Crystal	Method	Remark	Bond cleavage energy at 0 K [eV]
gas-phase ReO2Cl fragmenting into ReOCl and atomic oxygen	B2GP-PLYP-D3(BJ)//ωB97X-D3(BJ)	not checked against measurements	7.02